DFT results

NaC in P-6m2 by DFT (LDA) → ΔH_f 2.34 eV/atom; vs measured: Na2C2 (I41/acd): formation enthalpy = 17.16 kJ/mol (298 K)
K3Ag3SbAs in R3m, at 6 GPa by hybrid DFT (HSE06) → a-axis length 5.787 Å, c-axis lattice parameter 21.00 Å, D_calc 5.214 g/cc, average nearest-neighbor distance 2.844 Å, shortest center-to-vertex distance in the K coordination polyhedron 3.113 Å, maximum distance from K to its first-shell neighbors 3.997 Å
beta-gallium(II) sulfide by DD-PBE0 → computed band gap E_g 2.67 eV; vs measured: band gap = 2.4 eV (approximate)
NiCo in Pm-3m by DFT (LDA) (remark: doubtful: it includes the strain energy of another functional's geometry) → ΔH_f 0.19 eV/atom
SrYNaSe₃ in Cmcm by hybrid DFT (HSE06) → computed band gap E_g 2.50 eV
LiCuAg₂Cl₄ in Pmm2 by GFN1-xTB (tight binding) → energy relative to the I4̄2m ordering -1.910 meV atom⁻¹
ScNi2 in Fd-3m, +2% uniaxial strain along [001], other dimensions held by r²SCAN-L → near-Fermi-level density of states (DOS, window half-width ≈ 0.2 eV) 0.745 states/eV per atom
chalcopyrite copper gallium sulfide, -3% uniaxial strain along [110], other dimensions held by SCAN0 → computed minimum vertical band gap 3.219 eV; vs measured: unstrained CuGaS2 (I-42d): band gap = 2.4 eV
MnFe₃ in Pmma, +1.5% uniaxial strain along [100] by PET-OMat-S (machine-learned potential) → strain-induced change in total energy 1.668 meV atom⁻¹, uniaxial tensile stress (negative in compression) 3.187 GPa
NiCr₂SnO₆ in R3, +1.5% biaxial strain in the (11-20) plane by AK13 → magnetic moment per atom 0.40 μB/atom
Cu₃NbTe₄ in I4̄2m by PET-OMAD-S (machine-learned potential) (remark: without LO-TO splitting) → highest Γ-point phonon frequency 242 1/cm
NiTa₂Ge₂ in C2/m by SevenNet-l3i5 (machine-learned potential) → ΔH_f -0.32 eV/atom
In₂AlP₃ in C2/m, +2.25% biaxial strain in the (001) plane, other dimensions held by DFT (PBEsol) → near-Fermi-level density of states (DOS, window half-width ≈ 0.2 eV) 0.322 states/eV per atom, strain-induced change in total energy 10.61 meV atom⁻¹, mean biaxial stress (tension positive) 3.667 GPa
Na₃NpO₄ in Fmmm by SevenNet-l3i5 (machine-learned potential) → Hill shear modulus 39.96 GPa, polycrystalline Young's modulus (Hill) 98.96 GPa, isotropic Poisson ratio (VRH) 0.238, aggregate compressional wave velocity V_P 4.525 km s⁻¹, polycrystalline transverse sound velocity 2.652 km s⁻¹, elastic-constant Debye temperature T_D 367.5 K
AlGaS₂ in Cm, on the lattice of AlGaSe2 by TASK (remark: doubtful) → CBM effective mass 0.58 m0
NiMoH₆ in R3̄m by DFT (PBEsol) → K_0 165 GPa